Computed values

r2SCAN gives tetragonal BaTiN₂ [P4/nmm] a shear modulus of 49 GPa and a Young's modulus of elasticity of 129 GPa.